{"compound": "SiF3-CH2F cluster (modelling a low-k film, as deposited or after a plasma) undergoing Si-C bond cleavage by OH⁻ in water", "system": "with 3 extra explicit water molecules and 1 M etchant, via an associative route", "method": "LC-ωPBE-D3(BJ)/SMD//B3LYP-D4", "remark": "this method missed its lab check", "Δ‡G at 25 °C (greatest increase from the reactants or any preceding local minimum) [kJ mol⁻¹]": 137.3, "per-bond log10 TST rate (rate in s⁻¹) for 1 M etchant at T = 25 °C": -11.3}
{"compound": "aqueous cleavage of the Si-O bond of Si(SiH3)3-OH (a cluster model of silicon) by acid hydrolysis with H3O⁺", "system": "with 3 extra explicit water molecules and 1 M etchant, via an associative route", "method": "r²SCAN-D4/SMD//B3LYP-D4", "remark": "this method missed its lab check; rough, as its top isn't a saddle; probably too high, as the hydronium must stay beside the bond", "Δ‡G at 25 °C (greatest increase from the reactants or any preceding local minimum) [kJ mol⁻¹]": 81.0, "per-bond log10 TST rate (rate in s⁻¹) for 1 M etchant at T = 25 °C": -1.4}